{"compound": "surface reaction Ta(NH)I2* → TaI2* + NH* on the N termination of ε-phase TaN(10-11)", "method": "rev-vdW-DF2", "remark": "this method puts whole depositions too far uphill", "ΔrE for separately adsorbed species [eV]": 0.35}